First-principles data

PBEsol+D3(BJ) predicts that In4Ga2PAs5 in P3m1 (at 3 GPa) has a calculated band gap of 0.00 eV.
HSE06@PBE predicts that a 2D slab of MoS<sub>2</sub> (molybdenum disulphide) has a calculated band gap of 2.17 eV.